Calculated properties

[hybrid DFT (HSE06)] Cs3RbPb4 in Cmcm: computed least direct gap = 0.70 eV